Simulation summary

Within r2SCAN+D3(BJ)-ATM, a Se atom occupying a Br lattice site in InSb2O4Br (P4/mmm, No. 123) (1-in-4 replacement) is found to have a substitution energy of 2.24 eV. Within MS-PBEl, a Se atom occupying an O lattice site (site 2 of 2) in NaZnSO4F (C2/c, No. 15) (1-in-16 replacement) (remark: doubtful: it includes the strain energy of another functional's geometry) is found to have a substitution energy of 2.94 eV. A Ru atom occupying a Pd lattice site in L12 PdCu3 (1-in-8 replacement) was studied in r2SCAN+SOC (remark: doubtful: it includes the strain energy of another functional's geometry), where its substitution energy equals 1.76 eV. Within hybrid DFT (HSE06), a Mo atom occupying a W lattice site in Bi2WO6 (Aea2, No. 41) (1-in-4 replacement) (remark: doubtful: two programs disagree under PBEsol) is found to have a substitution energy of 0.94 eV. A Mg atom occupying a Zn lattice site (9-fold site) in Y3Zn4Al7 (C2/m, No. 12) (1-in-12 replacement) was studied in PET-OMat-S (machine-learned potential), where its substitution energy equals 0.77 eV. Within DFT-PBEsol, a Fe atom occupying a Co lattice site in Zr2Co6B (Fm-3m, No. 225) (1-in-24 replacement) is found to have a substitution energy of 0.46 eV. A Ta atom occupying a Nb lattice site (6-fold site) in NbSeO5 (P1, No. 1) (1-in-4 replacement) was studied in r2SCAN+rVV10, where its substitution energy equals -0.65 eV. Within DFT-PBEsol, a Sn atom occupying an Al lattice site in Ta2AlC MAX phase (1-in-8 replacement) is found to have a substitution energy of 0.57 eV. Within r2SCAN+rVV10, a Sb atom occupying a Sn lattice site (8-fold site) in Hf5Sn4 (P6_3/mcm, No. 193) (1-in-16 replacement) is found to have a substitution energy of -0.38 eV. A vanadium atom occupying a Mo lattice site in TiMoC (I4_1md, No. 109) (1-in-10 replacement) was studied in DFT (r2SCAN), where its substitution energy equals -0.50 eV. A Pt atom occupying a Pd lattice site (site 1 of 2) in Pd2In (Pnma, No. 62) (1-in-16 replacement) was studied in hybrid DFT (HSE06), where its substitution energy equals 0.18 eV. Within PET-OMat-S (machine-learned potential), a Cu atom occupying a Rh lattice site (next to 2 Al and 10 Rh) in Rh7Al (Fm-3m, No. 225) (1-in-28 replacement) is found to have a substitution energy of 0.35 eV. A N atom occupying an O lattice site (14-fold site) in Ba3GaO5 (I4/mcm, No. 140) (1-in-20 replacement) was studied in hybrid DFT (HSE06) (remark: doubtful: it includes the strain energy of another functional's geometry), where its substitution energy equals 5.12 eV. Li substituting for Ag in AgAsO3 (R-3) (1 in 8) was studied in OFR2 (remark: doubtful: it includes the strain energy of another functional's geometry), where its substitution energy equals -3.20 eV. Within vdW-DF-C09, Ba substituting for Y in YInSe2 (R-3m) (1 in 7) (remark: doubtful: it includes the strain energy of another functional's geometry) is found to have a substitution energy of 1.01 eV. A Fe atom occupying a Co lattice site (site 2 of 3) in Sr2RuCo3Ge4 (C222, No. 21) (1-in-9 replacement) was studied in DFT-PBEsol (remark: doubtful: it relaxed to a cell whose proportions differ from the given one's by over 8%), where its substitution energy equals 0.31 eV. Within rev-vdW-DF2, a Br atom occupying a Se lattice site (site 1 of 2) in La5AlSe8 (I-4, No. 82) (1-in-16 replacement) (remark: doubtful: it includes the strain energy of another functional's geometry) is found to have a substitution energy of 0.30 eV. Within r2SCAN+rVV10, a Ru atom occupying a Co lattice site in CoPtGe2 (P2_1/m, No. 11) (1-in-8 replacement) is found to have a substitution energy of -0.13 eV. Within DFT-PBEsol, a Sb atom occupying a Pt lattice site in CaF2-type PtAl2 (1-in-16 replacement) is found to have a substitution energy of 2.34 eV. Within DFT-PBEsol, a Zr atom occupying a Nb lattice site (site 2 of 2) in TaNb5Ir2 (P-4m2, No. 115) (1-in-20 replacement) is found to have a substitution energy of -0.06 eV. Within PET-OMat-S (machine-learned potential), a Ge atom occupying a P lattice site (site 4 of 5) in In4Al4P5Sb3 (Pm, No. 6) (1-in-10 replacement) is found to have a substitution energy of 1.11 eV. A P atom occupying a Se lattice site (next to 1 Cd, 1 Mg and 2 Zn) in MgCdZn2Se4 (Cm, No. 8) (1-in-16 replacement) was studied in r2SCAN+rVV10 (remark: doubtful: it includes the strain energy of another functional's geometry), where its substitution energy equals 2.49 eV. A Re atom occupying a W lattice site in WMo2Al (P4_2/mmc, No. 131) (1-in-8 replacement) was studied in hybrid DFT (HSE06), where its substitution energy equals -0.31 eV. An Al atom occupying a Zn lattice site (site 4 of 7) in CdZn7S8 (Pm, No. 6) (1-in-14 replacement) was studied in optB88-vdW (remark: doubtful: it includes the strain energy of another functional's geometry), where its substitution energy equals 0.74 eV.